| Crystal | Case | Functional | Quadrupole coupling eQVzz/h of ⁶⁹Ga [MHz] | Net spin on the atom (in its Voronoi cell) [electrons] |
|---|---|---|---|---|
| gallium nitride (GaN) | Mn<sub>Ga</sub> center, charge -1, spin 5/2, about C3v symmetry, nucleus: Ga with 4 N at 1.90 to 1.96 Å, 3.19 Å from the atom with the most spin, mean of 6 alike | DD-PBE0 on HSE06 geometries | -12.8 | 0.011 |